{"formula": "HfO2", "sg": "Pca2_1, No. 29", "case": "hydrogen in an interstitial position complexed with a lanthanum-on-hafnium substitution, charge -2, C1 symmetry, atom: the defect's H, with 2 Hf, 5 O and 1 La as neighbours", "xc": "r2SCAN meta-GGA", "Einstein wavenumber ν̃_E in the stiffest direction with the remaining atoms held fixed [cm-1]": 1470, "Einstein wavenumber along the intermediate principal axis (all other atoms fixed) [cm-1]": 1159, "single-atom vibrational frequency in the softest direction with all other atoms frozen [cm-1]": 1123}
{"formula": "ordered Hf0.5Zr0.5O2", "sg": "Pc, No. 7", "case": "nitrogen-on-oxygen substitution complexed with a carbon-on-oxygen substitution, polar orthorhombic phase, Hf and Zr in alternate (001) planes, charge -1, at a 4-fold site of O and a 3-fold site of O, C1 symmetry, atom: the defect's C, with 1 N, 4 Zr, 2 Hf and 3 O as neighbours", "xc": "r2SCAN meta-GGA", "Einstein wavenumber ν̃_E in the stiffest direction with the remaining atoms held fixed [cm-1]": 727, "Einstein wavenumber along the intermediate principal axis (all other atoms fixed) [cm-1]": 565, "single-atom vibrational frequency in the softest direction with all other atoms frozen [cm-1]": 451}